## TiSi4C5 [R3m], -2% biaxial strain in the (0001) plane
GFN1-xTB (tight binding) results
hole eff. mass (directional harmonic avg.): 1.269 m0
total energy per atom referenced to zero strain: 13.01 meV/atom
mean in-plane normal stress in the tension-positive convention: -9.476 GPa

## AuCa2N [Fm-3m], at 10 GPa
WC results
remark: doubtful: the gap is so narrow that the bands may be inverted
hole eff. mass (directional harmonic avg.): 0.219 m0

## Cu2LiRbTe2 [P-3m1]
WC results
hole eff. mass (directional harmonic avg.): 0.245 m0

## AlB3N4 [Imm2], at 1 GPa
PBEsol+D3(BJ) results
remark: doubtful
hole eff. mass (directional harmonic avg.): 1.130 m0